{"compound": "gas-phase reaction Ti(NMe2)3(OtBu) → Ti(NMe2)3(OH) + Me2C=CH2", "method": "ωB97M-V", "size of the imaginary frequency along the reaction coordinate at the transition state [cm-1]": 1206, "C···H separation in the TS structure for the bond undergoing scission [Å]": 1.216, "O···C separation in the TS structure for the bond undergoing scission [Å]": 2.313, "O···H separation in the TS structure for the nascent bond [Å]": 1.525}
{"compound": "one Bi atom on free-standing graphene with a six-atom hole (one ring)", "method": "HSE06+rVV10 on r²SCAN+rVV10 geometries", "remark": "not checked against measurements; the top is a crossing of two electronic states; assumes that the spin changes freely; leaving the opening costs more", "activation energy for penetration of the sheet from the site where it lands [eV]": 0.19}
{"compound": "a-SiO2", "system": "reaction Si-O + H2O → Si-OH + H-O of one molecule with one Si-O bond, one bond chosen as representative, 1.62 Å long, coordination 4 O at the attacked Si and 2 Si at the leaving O, angle at that O 128°", "method": "PBE0-D3(BJ) on r²SCAN+rVV10 geometries", "remark": "a learned potential made the glass", "calculated zone-centre energy gap of the cell prior to the molecule's arrival [eV]": 8.25, "calculated Γ–Γ gap of the periodic cell at the reactant-complex geometry [eV]": 7.68, "calculated E_g(Γ) at the transition state [eV]": 8.21, "calculated product-state energy gap of the cell at the Gamma point [eV]": 8.12}
{"compound": "gas-phase dissociation AlCl2(SMe)⁺ → AlCl(SMe)⁺ + Cl", "method": "ωB97M-V//ωB97X-D3(BJ)", "remark": "not checked against measurements", "dissociation energy D_0 [eV]": 2.89}
{"compound": "CoSi2(111) slab with one Nb atom substituted at the Co site 3.8 Å below its Si-terminated surface", "system": "optimized geometry has Nb off its nominal site", "method": "RPBE on rescaled rev-vdW-DF2 geometries", "remark": "the same calculation in rev-vdW-DF2 missed its lab check on pure metals; the thin clean slab is slightly more stable with its upper planes slid", "substitution energy ΔE_sub (Nb source: solid Nb, Co sink: bulk ferromagnetic Co) [eV]": 1.85}
{"compound": "melt-quenched amorphous InGaZnO4 (quench rate 270 K/ps)", "system": "O atom (bonded to 1 Ga and 3 Zn; 2.50 Å from the defect) at interstitial H (charge +1; as a hydroxyl; nearest metals Ga at 2.5 Å, Ga at 2.6 Å, Ga at 2.7 Å, In at 2.8 Å and Zn at 2.8 Å)", "method": "LAK on r²SCAN geometries", "remark": "such values missed their lab check; a learned potential made the glass", "nuclear quadrupole coupling constant C_Q of ¹⁷O [MHz]": 4.84}
{"compound": "regular Si-N bond near the interface of nitrided SiO2 on Si(001)", "system": "1.5 Å into the amorphous SiO2 from interface 1, total charge 0, reaction: Si-N + H2O → Si-OH + H-N", "method": "RPBE", "remark": "one path at one site in one model; not checked against measurements", "initial-state energy on the reaction path, measured from the bare neutral site and isolated H2O [eV]": 1.23, "E_TS − E(site⁰) − E(H2O, gas) [eV]": 2.39, "energy of the final state with respect to the neutral site plus free H2O [eV]": 1.52}
{"compound": "the reaction BHOC(CH3)(CHC(CH3)(O))* → acac* + BH* on Ir(211)", "system": "acac: acetylacetonate", "method": "r²SCAN+rVV10//rev-vdW-DF2", "remark": "not checked against measurements", "reaction energy at infinite separation of the adsorbed species [eV]": -0.54}
{"compound": "third transition state in the aqueous cleavage of the In-O bond of In(OH)2(H2O)-OZn(OH)(H2O)2 (a cluster model of an oxide of In, Ga, Zn or Sn, such as IGZO or ITO) by HF2⁻", "system": "3 further explicit waters, etchant at 1 mol/L, a path on which the metal first binds the new group; at this point: 2 H transfers", "method": "ωB97M-V/SMD//B3LYP-D4", "Wiberg index of the scissile In–O bond to the leaving group": 0.27, "IAO partial charge of the central In [e]": 1.57, "leaving O atom charge (IAO) [e]": -0.91}
{"compound": "(2×1)-reconstructed Si(100) surface with each dimer capped by one OH and one H and all OH on the same side of the row", "system": "band of the Si-H stretch of SiH bonded to three Si (2 modes per cell) at the reacting site after the step O-H* + MoO2Cl2 → O-MoO2Cl* + HCl, computational cell 1.2 nm² in area", "method": "GGA-PBEsol", "remark": "the product may have lower forms", "average length of the stretching bonds [Å]": 1.504}
{"compound": "HBr adsorbed on bare Ru(0001)", "system": "coverage 0.99 per nm², reacted: split into Br (on Ru) and H (on Ru), 1 Br-H bond opened", "method": "rev-vdW-DF2", "remark": "the same calculation in r2SCAN+rVV10 missed its lab check; other products may be lower", "ΔE_ads, reactive, from the gas phase (exothermic < 0) [eV]": -2.68}
{"compound": "SiGe (F-43m) with Sn on 6.25% of the Ge sites (1.5×10²¹ cm⁻³)", "system": "ordered alloy, periodic array of neutral dopants, at the undoped r2SCAN lattice, no spin-orbit coupling", "method": "TASK on r²SCAN geometries", "remark": "not checked against measurements", "conduction-band velocity normalised to the undoped value, after correction for supercell folding, at the energy to which one electron per dopant would fill the band": 1, "unfolded conduction-band spectral weight at the Fermi level expected for one electron per dopant [%]": 98, "fraction of conduction-band weight on tin at the level one electron per dopant would fill to [%]": 3.5, "host CB weight on the substitution site before doping (at E_F for one electron per dopant) [%]": 3.2}